| Compound | Space group | System | Functional | Remark | Result |
|---|---|---|---|---|---|
| wurtzite ZnO | P63mc | Cu on Zn's site next to S on O's site, charge +1, spin 1, about Cs symmetry, nucleus: S with 1 Cu at 2.24 Å and 3 Zn at 2.29 Å, part of the defect, 2.24 Å from the atom with the most spin | HSE06 | - | C_Q(³³S) -25.1 MHz; quadrupolar asymmetry parameter η_Q 0.04; spin-up minus spin-down electron count in the atom's Voronoi cell 0.381 electrons; site-projected net spin of s character (PAW sphere) 0.012 electrons; PAW-sphere p spin population of the atom 0.257 electrons; integrated d spin density inside the atomic PAW sphere -0.002 electrons |
| wurtzite aluminum nitride | - | S–Li defect pair (SN–LiAl), charge +2, spin 3/2, about C3v symmetry, nucleus: S with 3 Al at 2.27 Å and 1 Li at 2.30 Å, part of the defect, 2.98 Å from the atom with the most spin | r2SCAN on HSE06 geometries | the ground state is unsure | C_Q(³³S) -3.63 MHz; spin-up minus spin-down electron count in the atom's Voronoi cell 0.182 electrons |
| 4H-silicon carbide | - | S–C defect pair (SC–CSi), 4H polytype, charge +1, spin 1/2, on the hexagonal site of C and the quasi-cubic site of Si, about Cs symmetry, nucleus: S with 3 Si at 2.13 to 2.15 Å, part of the defect, 2.45 Å from the atom with the most spin | PBEsol on HSE06 geometries | - | C_Q(³³S) 13.8 MHz; spin-up minus spin-down electron count in the atom's Voronoi cell 0.040 electrons |